Crystal & Space group & Functional & Result \\
\hline
monoclinic Sn$_{4}$Ni$_{2}$Y$_{3}$ & C2/m & DFT-r2SCAN & main component V$_{zz}$ of the EFG tensor at Ni 1.01 ×10²¹ V/m²; quadrupole asymmetry parameter for nickel 0.61; magnitude of C$_{Q}$(Ni) 3.97 MHz; highest-frequency Ni NQR line 2.11 MHz \\
orthorhombic Ag$_{4}$Sr$_{4}$Ba$_{3}$ & Immm & DFT-r2SCAN & total magnetic moment per atom 0.01 μB/atom \\
Li2PbVCl6 & R3 & r2SCAN+U & effective mass of conduction electrons within the a–b plane 2.1 m_0; electron effective mass along c 2.2 m_0 \\
Ag3SeF & R3 & DFT-r2SCAN & ΔE$_{f}$ -0.53 eV per atom \\
tetragonal ScY$_{4}$Se$_{5}$ & I4/mmm & DFT-r2SCAN & average Bader volume of Y 16.0 Å³; average Bader volume of Sc 12.5 Å³; average Bader volume of Se 31.2 Å³ \\
rhombohedral Y$_{2}$GeAt$_{2}$ & R$\bar{3}$m & r2SCAN+rVV10 & ΔE$_{f}$ -1.29 eV per atom \\
tetragonal Ga$_{4}$Pt$_{4}$Ba & P4$_{2}$/nmc & DFT-r2SCAN & calculated E$_{gap}$ 0.00 eV \\
monoclinic ThBaCs$_{2}$S$_{4}$ & P2/m & r2SCAN+rVV10 shifted to the HSE06 gap & n(589 nm) at 38° from c 2.13; real part of the refractive index for E ∥ b at 589 nm 2.21; index of refraction at 589 nm along a principal axis tilted 20° from a 2.23 \\
orthorhombic Ga$_{4}$CuY & Cmcm & DFT-r2SCAN & closest Cu–Ga contact distance 2.41 Å; shortest Ga–Ga bond length 2.62 Å; closest Y–Ga contact distance 2.89 Å \\
V3WRu2 & P4/mmm & DFT-r2SCAN & bulk modulus 262 GPa \\
triclinic C$_{22}$H$_{40}$N$_{6}$NiO$_{2}$ & P$\bar{1}$ & r2SCAN+rVV10 shifted to the HSE06 gap & direct absorption onset at α = 1 μm⁻¹ 5.86 eV; calculated absorption edge offset above E$_{g}$ 0.98 eV; direct absorption onset at α = 10 μm⁻¹ 7.03 eV; α$_{dir}$(589 nm) 0.00 per μm; ideal solar conversion efficiency of a 0.5 micron thick PV cell without phonon-assisted absorption 0.0 % \\
orthorhombic GaCuTi & Imma & DFT-r2SCAN & avg. Bader charge (Ti) 1.17 e; avg. Bader charge (Cu) -0.65 e; avg. Bader charge (Ga) -0.51 e \\
tetragonal IrCo$_{3}$ & I4/mmm & DFT-r2SCAN & μ_0M_s 1.66 T; spin polarization at E$_{F}$ -60 % \\
BaYAuTe3 & P21/m & r2SCAN+rVV10 & hull distance 18 meV atom⁻¹; crystal binding energy relative to isolated atoms 4.42 eV per atom; D$_{calc}$ 6.81 g/cc; formation energy with SOC -1.424 eV per atom \\
orthorhombic Zn$_{3}$Ni$_{5}$ & Cmmm & DFT-r2SCAN & ΔE$_{f}$ -0.16 eV per atom \\
cubic IrMnZrHf & F$\bar{4}$3m & DFT-r2SCAN & density of electronic states at ε$_{F}$ 0.19 per eV per atom \\